DFT results

compound  case  functional  remark  isotropic component of the aluminum-27 hyperfine interaction [MHz]  b(²⁷Al) = (A_∥ − A_iso)/2 [MHz]
2H-aluminum nitride  Al-site Mg neighboring Al-site Be, charge -1, spin 1/2, about Cs symmetry, nucleus: Al with 4 N at 1.87 to 1.92 Å, 2.79 Å from the atom with the most spin  PBEsol on HSE06 geometries  the isotropic part lacks core polarization  0.82  0.41